| compound | space group | system | method | remark | result |
|---|---|---|---|---|---|
| short-circuited Ru(0001)/HfO2(111)/Ru(0001) capacitor with a polar Pca2_1 film | - | 6 cation planes thick, hcp Ru strained to fit the film, abrupt single-domain model, polarization counted from cubic fluorite, with 1/2 O removed and 1/2 N added for each outermost cation at its top interface, polarized away from the top interface | RPBE on r²SCAN+rVV10 geometries | not checked against measurements | electron barrier shift ΔΦe at the upper interface (nonstoichiometric minus stoichiometric) -0.08 eV |
| loss of one H atom from adsorbed CH3CH(CH3)OH to the Ir(111) surface, leaving CH3CH(CH3)O* and H*, at a chlorine precoverage of 7.8 atoms per nm² | - | A = 1.03 nm² | harmonic transition-state theory on optB88-vdW//rev-vdW-DF2 | the same calculation in rev-vdW-DF2 missed its lab check on clean surfaces' barriers; the layer rearranges into a higher form than its reference, and a lower one may exist; the barrier may be too high, as the path starts above the reactants' lowest state; the search may have missed a lower arrangement of the layer; may be too fast, as any rise to the separated fragments isn't counted | decadic logarithm of the forward rate coefficient in s⁻¹ at 200 °C 0.3; decadic logarithm of the forward rate coefficient in s⁻¹ at 300 °C 2.5; decadic logarithm of the forward rate coefficient in s⁻¹ at 400 °C 4.1 |
| V_O near the HfSiO4/Si(001) interface | - | d = 7.1 Å into a-HfSiO4 from interface #1, Si(001) (upper face)/HfSiO4, site CN = 2 (Hf) + 1 (Si) | HSE06 | one site in one model; a nearby site is lower; a lower state of another sort isn't counted; not converged with the cell's size; a lower structure may be missing; this method missed its lab check; includes rebonding | mass-weighted atomic displacement on charge capture or emission, ΔQ (+2/0) 16.5 amu^½ Å |
| amorphous In-Ga-O with In:Ga = 1:1 | - | O atom (bonded to 1 In and 2 Ga; 3.33 Å from the defect) at an O vacancy with one H 2.1 Å away (charge -1; as H on metal; the missing O was bonded to 3 Ga; the metals nearest to the vacant site are Ga at 1.7 Å, In at 1.7 Å, Ga at 2.7 Å, Ga at 3.3 Å and Ga at 3.4 Å) | r²SCAN | not checked against measurements; a learned potential made the glass; metals trap two of the electrons, and in HSE06 such forms are almost never as stable as charge +1; includes a lasting rearrangement of the glass; without the cell's charged background, about 0.2 eV higher per unit of positive charge; with the core hole its sign may differ | initial-state O 1s core-level shift (CLS) from the mean O binding energy in the defect-free film 0.39 eV; O 1s binding energy shift in the initial-state approximation, relative to the same atom without the defect -0.26 eV |
| outward diffusion of F at the Al-terminated θ-CuAl2(001) surface | - | the most weakly bound atom of an adsorbed layer of 5.5 F atoms/nm² (4 per cell), with the others left on the surface, from its most stable site up to 2.15 Å deep to that on the surface | r²SCAN+rVV10 on rescaled rev-vdW-DF2 geometries | not checked against measurements; the saddle leads to a state with another adatom moved | overall energy barrier without zero-point correction 0.72 eV |
| amorphous ZrO2 on amorphous Al2O3 | - | O atom (bonded to 3 Zr at 2.08 to 2.19 Å; 2.8 Å from the defect's centre; 4.0 Å into the amorphous ZrO2 from the interface) at an O vacancy (charge +2; 5.5 Å into the amorphous ZrO2 from the interface) in a stack | PBEsol ΔSCF on HSE06 geometries | atoms' shifts narrowly missed their lab check; one small model of the interface; includes a wider rearrangement of the stack | defect-induced shift in the O 1s binding energy of the same atom 0.05 eV; initial-state O 1s binding energy shift relative to the same atom in the defect-free structure -0.07 eV; ΔEB^final(O 1s), screening term only, vs. the same atom without the defect 0.12 eV |
| amorphous Ga-Zn-O with Ga:Zn = 1:5 | - | O atom (bonded to 4 Zn; 2.84 Å from the defect) at an O vacancy (charge +2; the missing O was bonded to 4 Zn; nearest metals Zn at 1.9 Å, Zn at 2.0 Å, Zn at 2.3 Å, Zn at 2.4 Å and Ga at 2.9 Å) | r²SCAN | not checked against measurements; a learned potential made the glass; without the cell's charged background, about 0.2 eV higher per unit of positive charge; with the core hole its sign may differ | initial-state O 1s core-level shift (CLS) from the mean O binding energy in the defect-free film 0.04 eV; O 1s binding energy shift in the initial-state approximation, relative to the same atom without the defect 0.18 eV |
| clean (101) face of TiO2 in the anatase structure | - | surface Ti atom (bonded to 5 O, and to O of the adsorbate; 0.9 Å below the adsorbate-free surface's top heavy atom; one of 2 alike) beside intact adsorbed W(CO)6, surface coverage 0.86 nm⁻² | r²SCAN ΔSCF on r²SCAN+rVV10 geometries | its lab check passed, but had no case like this; less sure for a transition metal in a compound | Ti 2p3/2 XPS shift due to initial-state effects, measured from the substrate's own peak -0.32 eV |
| AlSb (F-43m) with Zn on 3.12% of the Al sites (5.4×10²⁰ cm⁻³) | - | periodic array of neutral dopants, at the undoped r2SCAN+rVV10 lattice, no spin-orbit coupling | TASK on r²SCAN geometries | the same calculation in HSE06 missed its lab check | calculated band gap change of the undoped host at the same hole concentration in a jellium background 0.019 eV; m*_opt (undoped host + jellium, same hole concentration) 0.410 m₀; unscreened plasma frequency ħω_p (undoped host, same hole density, compensating jellium) 1.34 eV |
| the gas-phase oxidative addition Ru(Me-amd)2(CO) + CH4 → RuH(Me-amd)2(CH3)(CO) | - | Me-amd: N,N'-dimethylacetamidinate | transition-state theory with Eckart tunneling on PW6B95-D3(BJ)//ωB97X-D3(BJ) | the same calculation in ωB97M-V missed its lab check on rates; one step's saddle wasn't found in DFT; may be far slower at low pressure | log₁₀ of the rate coefficient in cm³ molecule⁻¹ s⁻¹ at 100 °C in the high-pressure limit -31.7; log₁₀ of the rate coefficient in cm³ molecule⁻¹ s⁻¹ at 200 °C in the high-pressure limit -27.8; log₁₀ of the rate coefficient in cm³ molecule⁻¹ s⁻¹ at 300 °C in the high-pressure limit -25.2; log₁₀ of the rate coefficient in cm³ molecule⁻¹ s⁻¹ at 400 °C in the high-pressure limit -23.3 |
| α-cristobalite SiO2(101) with 4.9 single silanols per nm² | - | band of the O-C stretch of CH3 bonded to O (the lower in wavenumber of 2 such; one mode per cell) at the reacting site after the step O-Hf(OMe)3* + H2O → O-Hf(OH)(OMe)2* + MeOH (earlier: Hf(OMe)4 monomer binds at O-H and loses OMe as MeOH), 1.6 nm² cell | r²SCAN+rVV10 | such values missed their lab check in r2SCAN+rVV10; the product may have lower forms | vibrational frequency in the harmonic approximation 1107 cm^-1 |
| interstitial N2 molecule in amorphous In-Ga-Zn oxide (In:Ga:Zn = 1:1:4) | - | charge 0, as an N2 molecule, with N bonded to no metal, and N bonded to Zn at 2.46 Å | r²SCAN | a learned potential made the glass | N–N bond length 1.096 Å; highest defect-mode frequency in the harmonic, fixed-host approximation 2359 cm^-1; mean Bader charge on those nitrogen atoms -0.05 e |
| pristine molybdenum (110) substrate | - | C atom (bonded to 3 H and Si; one of 3 alike) of intact adsorbed SiMe3F, surface coverage 0.89 nm⁻² | RPBE ΔSCF on r²SCAN+rVV10 geometries | its lab check passed, but had no case like this; at best metastable, as a reacted form is lower; the hole is probably overscreened in this small cell | EB(C 1s) (EF = 0, calibrated to one experimental line) 284.54 eV |
| amorphous In-Ga-Zn oxide (In:Ga:Zn = 5:1:6) | - | O atom (neighbours In at 2.06 Å (which has 6 O), In at 2.08 Å (5 O), In at 2.14 Å (6 O); 3.62 Å from the defect) at an O vacancy (charge 0; the missing O was bonded to 4 Zn; nearest metals Zn at 1.5 Å, Zn at 1.6 Å, Zn at 1.7 Å, Zn at 2.9 Å and Zn at 3.2 Å) | LAK ΔSCF on r²SCAN geometries | not checked against measurements; a learned potential made the glass | EB(O 1s) − ⟨EB(O 1s, defect-free film)⟩ -0.31 eV |
| interstitial Rh in amorphous ZrSiO4 | - | charge state q = -1, electron chemical potential at midgap, average over the cells' most stable sites | HSE06 on r²SCAN geometries | not checked against measurements; a learned potential made the glass | solution energy relative to a free rhodium atom -0.82 eV |
| amorphous In-Ga-O with In:Ga = 1:2 | - | O atom (bonded to 3 Ga; 2.47 Å from the defect) at an O vacancy holding two H (charge +2; as one H on metal and a hydroxyl; the missing O was bonded to 2 Ga; nearest metals Ga at 1.8 Å, Ga at 2.0 Å, Ga at 2.7 Å, In at 3.3 Å and In at 3.5 Å) | r²SCAN | not checked against measurements; a learned potential made the glass; without the cell's charged background, about 0.2 eV higher per unit of positive charge; with the core hole its sign may differ | initial-state O 1s core-level shift (CLS) from the mean O binding energy in the defect-free film 0.17 eV; O 1s binding energy shift in the initial-state approximation, relative to the same atom without the defect 0.36 eV |
| zircon-type ZrSiO4 | - | H_i-La_Zr, most stable configuration of each charge state | HSE06 | not checked against measurements | (+2/0) level relative to the valence band maximum 0.19 eV; pressure coefficient of ε(+2/0) − EV -3 meV/GPa; linear pressure coefficient of E_CBM − ε(+2/0) 30 meV/GPa |
| transition state for the gas-phase protolysis reaction TaH2Cl3 + H2 → TaH3Cl2 + HCl | - | via the spin-singlet route | ωB97X-D3(BJ) | - | bond-breaking Ta···Cl distance 2.80 Å; Ta–Cl Mayer BO (bond being broken) 0.34; H···H distance (breaking bond) 1.56 Å; Mayer bond order of the breaking H-H bond 0.06; distance between the Ta and H atoms of the bond being made 1.78 Å; Mayer bond index for the forming Ta-H bond 0.87 |
| H interstitial in 1:2:4 (Al:Sn:Zn) amorphous Al-Sn-Zn oxide | - | mean over 4 sites with 1 Sn + 1 Zn around the site, Fermi level at the conduction band minimum, against ½H2 | HSE06 | a learned potential made the glass; not checked against measurements | formation energy in charge state -1 (hydride configurations only for charge -1) 0.88 eV |
| AlN:Sr,Hf (8.33 and 8.33 cat%, respectively), layered hexagonal structure with the layers fixed flat | - | σ = 0, single SQS configuration, Al40Sr4Hf4N48 | r²SCAN+rVV10 | not checked against measurements | unit-cell parameter a 3.405 Å; lattice constant c 4.342 Å |
| NiCl2 adsorbed on Al/Ni-terminated NiAl(110) precovered with 7.5 CH3 per nm² | - | 0.94 nm² cell | rev-vdW-DF2 | this method missed its lab check on clean surfaces; the layer rearranges into a higher form than its reference, and a lower one may exist; the layer has a lower arrangement that the search missed | E_ads (negative if bound) -2.45 eV; E_ads − E_ads(clean surface), positive if weaker 0.65 eV |
| pristine platinum (111) substrate | - | C atom (in C2H6Si; bonded to 3 H and Si; one of 2 alike) of the adsorbed product of the step SiMe3* → SiMe2* + Me* (earlier: SiMe3(NMe2) dissociates at its bond to NMe2), surface coverage 0.94 nm⁻² | PBEsol ΔSCF on r²SCAN+rVV10 geometries | its lab check passed, but had no case like this; the program warned about the relaxation's electronic state; the product may have lower forms | EB(C 1s) (EF = 0, calibrated to one experimental line) 283.49 eV |
| Sn-alloyed RP Sr4Ti3O10 (2 Ti → Sn per 2 f.u.) | - | minimum-energy arrangement found, unstressed, SG P21/c, Ruddlesden-Popper parent axes a ≤ b, single domain, T = 0 K, fixed strain | GGA-PBEsol | the same calculation in r2SCAN+rVV10 missed its lab check; the Ruddlesden-Popper cell can't hold tilts that may lower it; functionals give different space groups | avg. static dielectric constant κ 93.0; static dielectric tensor component εaa 128; static dielectric constant along b 128; static dielectric tensor component εcc 22.3 |
| gaseous RhF5 in the saturated vapor over solid Rh4F20 | - | molecular crystal, sp. gr. P21/c, Z(primitive) = 2 | PBE0-D4//rev-vdW-DF2 | the same calculation in rev-vdW-DF2 missed its lab check on differences between like compounds; melting and decomposition are ignored; the crystal's vibrations may need more k-points; a free molecule has an imaginary mode; a free molecule's electronic state is unsure | equilibrium mole fraction at the temperature corresponding to a vapor pressure of 1 mmHg 5.5e-11 |
| clean hexagonal La2O3(0001) | - | C atom (bonded to O and Mo, and to La of the surface) of intact adsorbed Mo(CO)6, surface coverage 0.83 nm⁻² | PBEsol ΔSCF on r²SCAN+rVV10 geometries | not checked against measurements; a bond of the surface opens; a little less sure, as it converged slowly | C 1s XPS chemical shift vs. C bonded to O and Mo in gaseous molybdenum hexacarbonyl -2.47 eV |
| ordered Hf0.5Zr0.5O2 | Pc, monoclinic | W_Hf-Al_Zr, polar orthorhombic phase, Hf and Zr in alternate (001) planes, charge -2, spin 3/2, about C1 symmetry, nucleus: O with 1 Hf at 2.10 Å, 1 W at 2.10 Å and 1 Zr at 2.11 Å, 2.1 Å from the atom with the most spin | DD-PBE0 on HSE06 geometries | the sign means little, as η is near 1 | ¹⁷O quadrupole coupling constant -2.18 MHz |
| monoclinic zirconia | P21/c, monoclinic | Mg_Zr-Cl_O, q = -2, S = 1/2, 3-fold coordinated O site with a mean Zr–O distance of 2.09 Å, approximate C1 symmetry | DD-PBE0 on HSE06 geometries | - | total spin population on the Cl atoms 0.01 electrons; total spin population on the Mg atoms 0.00 electrons; total spin population on the O atoms 0.29 electrons; total spin population on the Zr atoms 0.70 electrons |
| a free-standing (101) film of 6 cation layers cut from tetragonal (P42/nmc) HfO2 | - | indexed on a 3.6 × 3.6 × 5.2 Å cell, bare, doped with 1 Ba for Hf and 1 O vacancy per 45 Å² cell, dopants in the second cation layer | r²SCAN+rVV10 | not checked against measurements; the doped film is only metastable | mean change on doping in the bond vectors of cation layer 1, counted from the face near the dopants 0.61 Å; mean change on doping in the bond vectors of cation layer 2, counted from the face near the dopants 0.64 Å; mean change on doping in the bond vectors of cation layer 3, counted from the face near the dopants 0.34 Å; mean change on doping in the bond vectors of cation layer 4, counted from the face near the dopants 0.10 Å; mean change on doping in the bond vectors of cation layer 5, counted from the face near the dopants 0.03 Å; mean change on doping in the bond vectors of cation layer 6, counted from the face near the dopants 0.03 Å |
| amorphous In-Ga-O with In:Ga = 2:1 | - | O atom (bonded to 3 In and 1 Ga at 1.96 to 2.32 Å), quenched sample no. 7, free of defects | HSE06 on r²SCAN geometries | such values missed their lab check; a learned potential made the glass | NQCC C_Q for ¹⁷O -2.88 MHz |
| silicon (Si) | - | Li_i-Au_Si, charge 0, spin 1, about C3v symmetry, nucleus: Si with 3 Si at 2.35 to 2.36 Å, 1 Au at 2.45 Å and 1 Li at 2.70 Å, 2.45 Å from the atom with the most spin, mean of 3 alike | DD-PBE0 on HSE06 geometries | the ground state is unsure; the isotropic part lacks core polarization | ²⁹Si isotropic hyperfine coupling constant -46.3 MHz; ²⁹Si anisotropic hyperfine parameter b (with A∥ = a + 2b) -13.1 MHz |
| amorphous In-Ga-O with In:Ga = 3:1 | - | O atom (bonded to 2 In and 2 Ga; 2.64 Å from the defect) at an O vacancy (charge +2; the missing O was bonded to 2 In and 2 Ga; nearest metals Ga at 2.2 Å, Ga at 2.3 Å, In at 2.3 Å, In at 2.4 Å and Ga at 3.6 Å) | r²SCAN | such values missed their lab check; a learned potential made the glass | NQCC C_Q for ¹⁷O 1.12 MHz; quadrupolar asymmetry parameter ηQ 0.76 |
| gas-phase reaction VCl3(NHMe) → VCl3 + NHMe | - | - | a collision-limit estimate on CCSD(T)//PBE0-D3(BJ) | not checked against measurements; the program warned about an electronic state | log10 k∞ (s⁻¹), upper bound, 200 °C -13.9; log10 k∞ (s⁻¹), upper bound, 300 °C -8.1; log10 k∞ (s⁻¹), upper bound, 400 °C -4.1 |